Relaxed structures from a DFT study of an ordered monolayer of the silanetriol C11H27NO3Si (O-H* + R-Si(OH)3 → O-Si(OH)2R* + H2O, R = 11-aminoundecyl) on α-quartz SiO2(0001) with 9.7 geminal silanols per nm²

They can include metastable forms, forms that only their symmetry keeps from distorting, and reference structures, such as a clean host or a free molecule. Many lattices were held, and may come from another functional. Learned potentials proposed many of the starting structures, and made any amorphous part.

A slab (11 C, 29 H, 1 N, 14 O and 6 Si atoms), relaxed in rev-vdW-DF2 with the first 8 atoms held:
61
Lattice="-0.9199 4.7798 0 -4.5994 1.5933 0 0 0 48" pbc="T T F"
H -4.596 2.296 1.009
O -4.301 3.221 1
H -2.565 3.192 1.192
O -1.658 3.46 1.441
Si -0.493 2.562 2.098
O -4.122 5.293 2.697
O -0.869 1.538 3.291
Si -2.135 0.739 3.89
O -2.546 4.099 4.495
O -2.842 1.564 5.106
Si -2.878 3.07 5.716
O -4.344 3.352 6.349
O -1.789 3.266 6.906
Si -5.087 4.15 7.56
O -4.154 5.311 8.22
O -0.845 1.502 8.751
Si -2.976 5.383 9.344
O -2.537 3.845 9.696
H -1.92 3.724 10.477
O -2.542 1.244 10.758
H -3.806 3.309 10.931
O -4.221 2.944 11.763
O -1.114 3.552 11.937
Si -3.542 1.454 12.029
H -0.767 2.614 11.967
H -2.937 5.046 13.399
C -2.609 1.179 13.615
H -1.879 1.994 13.757
H -5.157 5.039 14.737
H -4.704 2.715 14.832
C -4.33 5.752 14.909
C -3.974 2.253 15.52
H -3.155 2.992 15.633
H -3.675 5.272 15.659
H -1.745 4.424 16.762
C -4.622 1.992 16.881
H -1.358 2.103 16.919
H -3.874 1.523 17.549
C -0.596 1.633 17.569
H -4.396 3.982 17.691
H -2.926 5.343 18.816
C -1.21 1.324 18.935
H -2.559 3.013 18.998
H -0.443 0.854 19.581
C -1.785 2.548 19.639
H -0.99 3.312 19.748
H -3.181 1.484 20.905
C -2.38 2.241 21.013
H -3.715 3.937 21.07
H -1.609 1.773 21.654
C -2.943 3.474 21.714
H -2.142 4.232 21.812
H -4.361 2.446 23.001
C -3.541 3.184 23.092
H -4.837 4.906 23.107
H -2.772 2.721 23.74
C -4.084 4.437 23.764
H -3.261 5.172 23.883
N -4.753 4.108 25.035
H -5.113 4.963 25.47
H -4.07 3.719 25.692

A slab (11 C, 29 H, 1 N, 14 O and 6 Si atoms), relaxed in rev-vdW-DF2 with the first 8 atoms held:
61
Lattice="-0.9199 4.7798 0 -4.5994 1.5933 0 0 0 48" pbc="T T F"
H -4.596 2.296 1.009
O -4.301 3.221 1
H -2.565 3.192 1.192
O -1.658 3.46 1.441
Si -0.493 2.562 2.098
O -4.122 5.293 2.697
O -0.869 1.538 3.291
Si -2.135 0.739 3.89
O -2.542 4.101 4.499
O -2.845 1.564 5.107
Si -2.893 3.071 5.712
O -4.371 3.357 6.323
O -1.824 3.263 6.926
Si -5.09 4.168 7.541
O -4.121 5.322 8.157
O -0.829 1.535 8.755
Si -3.005 5.46 9.342
O -2.395 4.012 9.795
H -2.956 3.225 9.989
O -2.689 1.491 10.616
H -1.486 3.607 11.186
O -0.896 3.433 11.966
Si -3.405 1.407 12.143
H -4.689 3.465 12.104
O -3.942 2.906 12.427
H -2.568 4.854 13.155
C -2.289 0.893 13.52
H -1.628 1.741 13.756
H -4.723 4.492 14.575
C -3.91 5.2 14.809
H -2.469 3.652 15.18
H -3.46 1.279 15.324
C -2.902 4.51 15.73
H -1.136 0.421 15.918
H -4.321 3.353 16.893
C -3.454 4.018 17.068
H -2.015 2.422 17.271
H -3.839 4.873 17.656
C -2.39 3.273 17.873
H -1.519 3.941 18.016
H -3.723 2.089 19.108
C -2.85 2.758 19.236
H -1.396 1.166 19.356
H -3.206 3.605 19.854
C -1.742 2.014 19.978
H -0.865 2.683 20.082
H -3.94 5.606 21.263
C -2.146 1.498 21.359
H -1.614 4.681 21.46
H -2.485 2.347 21.984
C -1.017 0.762 22.076
H -4.735 3.023 22.142
H -3.193 4.397 23.422
H -0.862 3.464 23.538
C -2.308 5.062 23.479
H -1.687 1.139 24.11
H -3.973 1.805 24.235
C -1.171 4.323 24.173
H -2.304 3.265 25.539
N -1.543 3.951 25.541
H -0.759 3.514 26.031

A slab (11 C, 29 H, 1 N, 14 O and 6 Si atoms), relaxed in rev-vdW-DF2 with the first 8 atoms held:
61
Lattice="-0.9199 4.7798 0 -4.5994 1.5933 0 0 0 48" pbc="T T F"
H -4.596 2.296 1.009
O -4.301 3.221 1
H -2.565 3.192 1.192
O -1.658 3.46 1.441
Si -0.493 2.562 2.098
O -4.122 5.293 2.697
O -0.869 1.538 3.291
Si -2.135 0.739 3.89
O -2.565 4.09 4.486
O -2.822 1.563 5.117
Si -2.839 3.069 5.727
O -4.281 3.312 6.43
O -1.69 3.309 6.849
Si -4.996 4.245 7.561
O -3.984 5.412 8.087
O -0.779 1.736 8.873
Si -1.979 0.707 9.3
O -2.284 4.005 9.554
H -1.841 3.86 10.434
O -2.697 1.17 10.69
H -4.313 3.235 10.738
O -4.246 3.036 11.704
Si -2.871 2.147 11.99
O -1.619 3.246 12.011
H -0.756 2.756 12.053
H -4.248 5.008 13.455
C -2.84 1.203 13.593
H -1.766 0.966 13.736
H -4.404 2.28 14.668
H -2.429 3.816 14.778
C -3.395 1.869 14.863
C -2.518 2.962 15.471
H -1.49 2.569 15.602
H -4.461 5.866 15.629
H -4.106 3.776 16.692
C -3.065 3.423 16.825
H -1.287 0.631 16.87
H -3.133 2.547 17.498
C -2.254 4.514 17.515
H -1.207 4.172 17.634
H -3.866 5.228 18.772
C -2.816 4.896 18.885
H -1.066 2.112 18.957
H -2.856 3.995 19.527
C -1.099 1.207 19.594
H -4.646 2.471 19.702
H -2.71 1.897 20.862
C -1.657 1.573 20.97
H -0.836 3.569 21.027
H -1.684 0.671 21.61
C -0.862 2.67 21.672
H -4.408 3.938 21.774
C -1.414 3.048 23.047
H -2.462 3.388 22.953
H -4.253 1.847 23.054
H -1.431 2.154 23.7
C -5.202 5.743 23.716
H -4.154 5.4 23.839
N -1.226 4.569 24.984
H -4.346 2.121 25.419
H -1.225 3.784 25.642

A slab (22 C, 62 H, 2 N, 40 O and 17 Si atoms), relaxed in rev-vdW-DF2 with the first 24 atoms held:
143
Lattice="-12.8783 0 0 0.9199 -4.7798 0 0 0 48" pbc="T T F"
O -7.061 -4.745 1
H -11.955 -4.077 1.009
O -11.66 -3.152 1
H -3.676 -2.483 1.009
O -3.381 -1.558 1
H -8.275 -0.89 1.009
H -5.324 -4.774 1.192
H -9.924 -3.181 1.192
H -1.645 -1.588 1.192
O -4.417 -4.506 1.441
O -9.017 -2.913 1.441
O -0.738 -1.32 1.441
Si -7.852 -3.812 2.098
Si 0.427 -2.218 2.098
Si -4.173 -0.625 2.098
O -2.282 -4.266 2.697
O -6.881 -2.673 2.697
O -11.481 -1.08 2.697
O 0.051 -3.242 3.291
O -4.549 -1.649 3.291
O -9.148 -0.056 3.291
Si -1.215 -4.04 3.89
Si -5.814 -2.447 3.89
Si -10.414 -0.854 3.89
O -5.264 -3.87 4.461
O -9.967 -2.294 4.492
O -1.63 -0.661 4.544
O -1.918 -3.191 5.106
O -6.51 -1.632 5.106
O -11.125 -0.042 5.115
Si -10.292 -3.316 5.717
Si -6.55 -0.112 5.673
Si -1.95 -1.702 5.762
O -7.149 -4.611 6.175
O -11.745 -3.113 6.413
O -3.414 -1.418 6.418
O -4.588 -4.685 6.907
O -9.182 -3.069 6.884
O -0.85 -1.527 6.96
Si -7.811 -3.762 7.391
Si 0.433 -2.27 7.629
Si -4.187 -0.573 7.584
O -6.786 -2.633 7.926
O -2.32 -4.189 8.217
O -11.388 -1.187 8.232
O -8.116 -4.766 8.626
O -4.592 -1.537 8.837
O 0.012 -3.236 8.876
Si -5.891 -2.411 9.279
Si -10.243 -0.813 9.326
Si -1.257 -4.081 9.458
O -1.572 -0.758 9.923
H -5.814 -4.63 9.996
O -5.329 -3.762 9.964
O -9.475 -2.052 10.051
H -9.793 -2.993 10.185
H -2.154 -1.509 10.19
H -7.78 -1.76 10.343
O -6.811 -1.515 10.322
O -9.951 -4.571 10.449
O -1.919 -3.319 10.751
H -0.314 -1.219 11.091
H -5.268 -0.295 11.288
O -4.42 -0.454 11.747
O -12.486 -1.379 11.771
Si -11.441 -0.107 12.009
H -11.801 -2.869 12.105
Si -2.632 -3.879 12.194
H -3.974 -1.941 12.322
O -11.203 -3.53 12.542
H -7.791 -3.719 12.623
H -9.498 -1.404 12.728
O -3.561 -2.708 12.801
H -1.588 -0.333 12.985
C -10.075 -0.569 13.163
C -1.45 -4.506 13.476
C -8.223 -4.18 13.535
H -0.296 -2.69 13.832
H -7.374 -0.587 13.915
H -8.808 -3.385 14.033
H -5.775 -2.932 14.138
H -10.533 -0.977 14.084
H -2.952 -0.455 14.074
C -0.794 -3.481 14.414
C -7.086 -4.633 14.453
H -0.097 -0.096 14.757
C -6.209 -3.498 14.983
H -1.571 -2.972 15.011
H -11.18 -2.592 15.168
H -4.454 -4.721 15.283
C 0.232 -4.144 15.341
H -8.443 -0.403 15.311
H -6.835 -2.785 15.556
H -3.708 -2.364 15.664
C -5.081 -4.022 15.872
C -11.687 -3.144 15.982
H -0.291 -4.731 16.12
H -10.087 -4.567 16.309
C -4.186 -2.941 16.479
H -9.12 -2.269 16.547
H -12.257 -2.391 16.56
H -5.518 -4.629 16.691
H -2.531 -4.288 16.837
C -10.625 -3.782 16.877
H -4.804 -2.218 17.047
H -1.645 -1.958 17.2
C -3.117 -3.533 17.399
C -9.617 -2.761 17.407
H -11.113 -4.298 17.726
H -8.002 -4.15 17.798
H -10.161 -1.955 17.938
H -7.104 -1.788 17.941
C -2.163 -2.507 18.011
H -3.613 -4.095 18.215
C -8.548 -3.346 18.329
H -0.55 -3.904 18.374
H -2.737 -1.746 18.574
H -12.488 -1.611 18.737
C -7.555 -2.292 18.819
C -1.125 -3.144 18.938
H -5.873 -3.615 19.139
H -9.036 -3.826 19.202
H -5.051 -1.222 19.3
H -8.1 -1.502 19.371
C -0.162 -2.125 19.549
H -1.638 -3.707 19.741
C -6.435 -2.843 19.701
H -11.532 -3.609 20
H -0.728 -1.337 20.078
C -5.471 -1.754 20.173
H -10.536 -1.369 20.249
H -3.74 -3.019 20.428
C -12.035 -2.758 20.505
H -6.874 -3.359 20.577
H -6.031 -0.995 20.756
C -4.313 -2.281 21.013
N -11.096 -1.747 21.02
H 0.307 -3.191 21.369
N -3.396 -1.186 21.368
H -10.435 -2.175 21.674
H -2.562 -1.542 21.84
H -4.721 -2.823 21.895
H -3.85 -0.535 22.014

A slab (22 C, 62 H, 2 N, 40 O and 17 Si atoms), relaxed in rev-vdW-DF2 with the first 24 atoms held:
143
Lattice="-8.2789 -1.5933 0 5.5193 -6.3731 0 0 0 48" pbc="T T F"
H -2.756 -7.263 1.009
O -2.461 -6.338 1
H 0.924 -4.077 1.009
O 1.218 -3.152 1
H -3.676 -2.483 1.009
O -3.381 -1.558 1
H -0.725 -6.367 1.192
H -5.324 -4.774 1.192
H -1.645 -1.588 1.192
O 0.182 -6.099 1.441
O -4.417 -4.506 1.441
O -0.738 -1.32 1.441
Si 1.347 -6.998 2.098
Si -3.253 -5.405 2.098
Si 0.427 -2.218 2.098
O 2.318 -5.86 2.697
O -2.282 -4.266 2.697
O -6.881 -2.673 2.697
O -3.629 -6.429 3.291
O 0.051 -3.242 3.291
O -4.549 -1.649 3.291
Si 3.385 -5.634 3.89
Si -1.215 -4.04 3.89
Si -5.814 -2.447 3.89
O -0.716 -5.478 4.457
O -5.33 -3.878 4.49
O -1.645 -0.676 4.524
O 2.663 -4.8 5.102
O -1.887 -3.21 5.127
O -6.487 -1.646 5.126
Si -1.033 -6.501 5.68
Si 2.658 -3.299 5.732
Si -1.937 -1.707 5.754
O -2.535 -6.326 6.258
O -3.404 -1.466 6.428
O 1.236 -3.006 6.47
O 0.058 -6.239 6.856
O -4.464 -4.688 6.858
O -0.83 -1.478 6.933
Si 1.371 -6.895 7.535
Si -3.177 -5.457 7.472
Si 0.481 -2.142 7.631
O -2.045 -4.419 7.993
O 2.368 -5.726 8.066
O -6.838 -2.589 8.285
O -3.553 -6.415 8.73
O 0.039 -3.091 8.89
O -4.572 -1.366 8.861
Si 3.415 -5.585 9.316
Si -1.251 -3.977 9.337
Si -5.665 -2.43 9.416
O -4.768 -3.794 9.598
H -5.165 -4.643 9.932
H -2.168 -1.489 9.939
O -1.652 -0.627 9.96
H -3.25 -3.358 10.122
O -0.759 -5.255 10.238
O -2.296 -3.06 10.233
O 2.729 -4.6 10.434
O -6.197 -1.998 10.884
H -0.151 -4.988 10.988
H -2.098 -6.175 11.066
H -0.716 -1.383 11.279
O -2.642 -6.78 11.635
H -3.803 -4.741 12.004
Si 2.481 -4.462 12.086
Si -7.33 -1.763 12.062
O -0.12 -1.451 12.071
O 0.856 -4.145 12.227
H 0.544 -3.203 12.264
H -5.174 -3.711 12.368
H 3.505 -6.417 12.644
C -4.696 -4.667 12.647
O 2.681 -5.921 12.811
H 0.613 -6.763 13.511
H -0.888 -5.842 13.569
H -2.303 -3.658 13.667
H -3.652 -2.527 13.754
C -6.682 -1.611 13.796
C -0.358 -6.697 14.03
C -4.215 -4.58 14.099
H -6.116 -2.502 14.119
C -3.22 -3.422 14.243
H -3.743 -5.532 14.409
H -7.599 -1.598 14.422
H -5.07 -4.423 14.782
H 0.159 -4.262 15.094
H 1.664 -5.173 15.243
H -2.519 -0.99 15.162
H -1.037 -1.946 15.288
C -0.121 -6.363 15.506
C 0.656 -5.057 15.685
C -2.859 -3.057 15.68
C -2.024 -1.778 15.763
H 0.417 -7.195 16.002
H -1.101 -6.282 16.018
H -2.327 -3.895 16.171
H -3.795 -2.908 16.255
H 3.875 -5.563 16.619
H 1.055 -2.509 16.61
H -0.099 -0.026 16.82
H 2.563 -3.399 16.85
C 0.784 -4.589 17.135
C -1.836 -1.263 17.19
C 4.409 -6.294 17.259
C 1.542 -3.266 17.257
H -0.227 -4.473 17.571
H 1.293 -5.365 17.739
H -2.833 -1.157 17.662
H -1.29 -2.014 17.793
H -3.609 -5.262 18.049
H -6.422 -2.243 18.073
H -2.048 -6.058 18.274
H -4.89 -3.094 18.281
C -3.061 -5.962 18.711
C 4.524 -5.73 18.676
C -5.896 -2.967 18.726
C 1.649 -2.714 18.679
H 3.518 -5.644 19.13
H 0.633 -2.589 19.105
H 5.083 -6.445 19.313
H 2.168 -3.449 19.323
H -2.834 -3.308 19.42
H -0.095 -6.691 19.451
H -1.265 -4.101 19.638
H -4.047 -1.12 19.626
C -2.959 -5.35 20.108
C -2.276 -3.986 20.09
C -5.748 -2.369 20.125
C -5.042 -1.014 20.096
H -3.966 -5.247 20.552
H -6.749 -2.258 20.586
H -2.397 -6.035 20.773
H 0.778 -4.799 20.814
H -5.179 -3.063 20.772
N 1.353 -5.463 21.341
N -2.257 -3.372 21.424
H -1.823 -2.446 21.391
C 0.663 -6.756 21.47
H -0.327 -6.685 21.973
H -1.701 -3.938 22.072
H -4.23 -1.046 22.091
H 1.531 -5.043 22.256

A slab (22 C, 62 H, 2 N, 40 O and 17 Si atoms), relaxed in rev-vdW-DF2 with the first 24 atoms held:
143
Lattice="-12.8783 0 0 0.9199 -4.7798 0 0 0 48" pbc="T T F"
O -7.061 -4.745 1
H -11.955 -4.077 1.009
O -11.66 -3.152 1
H -3.676 -2.483 1.009
O -3.381 -1.558 1
H -8.275 -0.89 1.009
H -5.324 -4.774 1.192
H -9.924 -3.181 1.192
H -1.645 -1.588 1.192
O -4.417 -4.506 1.441
O -9.017 -2.913 1.441
O -0.738 -1.32 1.441
Si -7.852 -3.812 2.098
Si 0.427 -2.218 2.098
Si -4.173 -0.625 2.098
O -2.282 -4.266 2.697
O -6.881 -2.673 2.697
O -11.481 -1.08 2.697
O 0.051 -3.242 3.291
O -4.549 -1.649 3.291
O -9.148 -0.056 3.291
Si -1.215 -4.04 3.89
Si -5.814 -2.447 3.89
Si -10.414 -0.854 3.89
O -5.268 -3.87 4.463
O -9.962 -2.296 4.485
O -1.635 -0.662 4.546
O -1.924 -3.193 5.103
O -6.506 -1.631 5.11
O -11.119 -0.044 5.118
Si -10.287 -3.315 5.711
Si -6.547 -0.112 5.678
Si -1.954 -1.705 5.763
O -7.145 -4.616 6.189
O -11.741 -3.111 6.401
O -3.415 -1.422 6.429
O -4.585 -4.677 6.911
O -9.178 -3.062 6.878
O -0.847 -1.536 6.952
Si -7.817 -3.766 7.396
Si 0.43 -2.284 7.622
Si -4.18 -0.562 7.59
O -6.788 -2.642 7.939
O -2.315 -4.174 8.214
O -11.404 -1.191 8.234
O -8.14 -4.761 8.633
O 0.04 -3.276 8.858
O -4.612 -1.507 8.85
Si -5.921 -2.361 9.292
Si -10.264 -0.815 9.326
Si -1.22 -4.134 9.439
O -1.584 -0.864 9.812
H -5.766 -4.633 10.064
O -5.406 -3.691 10.062
O -9.493 -2.053 10.053
H -9.81 -2.993 10.19
H -7.806 -1.692 10.327
O -6.843 -1.429 10.3
H -2.222 -1.332 10.413
O -9.976 -4.58 10.458
O -1.848 -3.489 10.803
H -0.321 -1.311 10.998
H -4.644 -3.61 11.525
O -12.519 -1.447 11.71
O -3.363 -0.935 11.92
Si -11.497 -0.169 11.991
H -11.852 -2.937 12.102
Si -2.534 -4.096 12.213
O -4.076 -3.518 12.342
H -3.834 -1.695 12.34
O -11.285 -3.614 12.558
H -7.941 -3.734 12.732
H -9.538 -1.459 12.652
C -10.145 -0.68 13.146
H -1.132 -2.546 13.383
C -8.333 -4.293 13.606
C -1.679 -3.443 13.727
H -7.41 -0.625 13.847
H -0.994 -0.141 13.878
H -10.596 -1.177 14.024
H -8.941 -3.569 14.18
H -5.962 -2.969 14.269
H -2.476 -3.057 14.389
C -7.155 -4.766 14.461
C -0.719 -4.326 14.544
H -12.261 -2.676 14.786
C -6.345 -3.624 15.074
H -2.211 -0.274 15.151
H -4.487 -4.71 15.28
H -8.459 -0.636 15.272
C 0.155 -3.443 15.435
H -11.016 -4.775 15.501
H -7.012 -2.998 15.698
C -5.175 -4.122 15.92
H -4 -2.301 15.859
H -0.486 -2.889 16.147
H -10.263 -2.464 16.101
C -11.605 -4.149 16.199
C -4.395 -3.007 16.617
H -6.473 -0.05 16.686
H -2.571 -4.15 16.853
C -10.684 -3.134 16.878
H -8.915 -4.382 17.04
H -0.069 -0.062 16.952
H -5.085 -2.412 17.246
H -2.007 -1.762 17.407
C -3.248 -3.535 17.478
H -11.289 -2.479 17.537
H -8.248 -1.999 17.524
C -9.534 -3.73 17.688
H -3.657 -4.226 18.241
C -2.437 -2.44 18.171
C -8.659 -2.649 18.324
H -0.668 -3.658 18.434
H -9.944 -4.387 18.48
H -6.858 -3.831 18.556
H -3.11 -1.809 18.783
H -9.295 -1.99 18.947
H -0.013 -1.273 18.918
C -1.312 -2.997 19.046
H -6.289 -1.405 19.009
C -7.509 -3.183 19.175
C -0.453 -1.918 19.705
H -1.748 -3.655 19.826
C -6.671 -2.07 19.808
H -11.605 -3.194 19.944
H -7.913 -3.835 19.975
H -4.841 -3.207 20.008
H -1.078 -1.252 20.329
H -7.325 -1.436 20.439
H -10.912 -0.892 20.46
H -4.364 -0.756 20.481
C -5.502 -2.587 20.645
C -12.209 -2.495 20.562
N -11.42 -1.418 21.177
C -4.679 -1.468 21.279
H -5.869 -3.253 21.446
H 0.239 -3.103 21.377
H -2.867 -2.442 21.427
H -10.718 -1.802 21.814
H -5.313 -0.889 21.972
N -3.561 -2.021 22.051
H -3.081 -1.289 22.578
